Calculated properties

When titanium diffusing interstitially in BN [F-43m, no. 216] (zinc-blende, q = +2) is calculated with HSE06, the 3D migration barrier is 1.13 eV.
When diffusion of oxygen-site nitrogen via oxygen vacancies in HfO₂ (monoclinic, q = -1) is calculated with HSE06 (remark: this method missed its lab check), the migration energy E_m parallel to [0 1 0] is 3.42 eV.
When nickel diffusing interstitially in ordered Si₀.₅Ge₀.₅ (ordered zinc-blende, q = 0) is calculated with CCSD(T) embedded in RPA+ (remark: The region's orbitals weren't clearly set apart from the rest in both structures, so the two regions may not be alike; The program warned of embedding_orbital_count_uncertain), the 3D migration barrier is 0.24 eV.
When aluminum diffusing interstitially in C (diamond-cubic, q = +3) is calculated with HSE06, the 3D migration barrier is 1.96 eV.